Simulation summary

We ran DFT (r2SCAN) on Mg5Ni3O8 in I4/mmm (remark: the magnetic order is undecided) and found that its net magnetization is 0.1 Bohr magnetons per atom. We ran r²SCAN+rVV10 on AuSbO in P2_1/m and found that its net magnetization is 0.0 Bohr magnetons per atom. We ran r²SCAN+rVV10 on Pd2As in Cmc2_1 and found that its net magnetization is 0.0 Bohr magnetons per atom. When ZrMo2N4 in Pmmn is calculated with DFT (r2SCAN), the net magnetization is 0.0 Bohr magnetons per atom.